At the harmonic transition-state theory on rev-vdW-DF2 level, the reaction Cu(acac)2* → Cu(CH3C(O)CHC(CH2)O)(acac)* + H* on Al-terminated θ-CuAl2(001) (acac: acetylacetonate) (remark: this method missed its lab check on barriers; the surface itself rearranges; a bond is so stretched that an adsorbate may be little more than its pieces; it probably has a faster way to split) shows a log10 of the backward rate constant in s⁻¹ (300 °C, per site at unit coverages) of 0.7.